| Crystal | System | Method | Remark | ¹⁷O QCC (C_Q) [MHz] | Electric-field-gradient (EFG) asymmetry η |
|---|---|---|---|---|---|
| amorphous InGaZnO4 cooled from the melt at 270 K/ps | O atom (bonded to 2 In and 1 Zn; to 2 In and 2 Zn without the defect; 3.79 Å from the defect) at an O vacancy (charge 0; the missing O was bonded to 1 In, 1 Ga and 2 Zn; nearest metals Zn at 1.7 Å, Zn at 1.7 Å, Ga at 1.7 Å, In at 2.4 Å and In at 3.4 Å) | r2SCAN | such values missed their lab check; a learned potential made the glass; includes a lasting rearrangement of the glass | 5.09 | 0.29 |